LuGaAl₂O₆ in No. 146 / PBE+D3 / direction-averaged hole mass mh (harmonic mean): 3.073 m_0
Al₆N₅P in No. 8 / DFT (PBE) (remark: doubtful) / direction-averaged hole mass mh (harmonic mean): 0.406 m_0